First-principles data

Within r2SCAN meta-GGA, MgCo2B2 (Fddd) is found to have a net magnetic moment of 0.0 μB/atom. Within r²SCAN+rVV10, rhombohedral Li4CeGe2 (R-3m) is found to have a net magnetic moment of 0.0 μB/atom.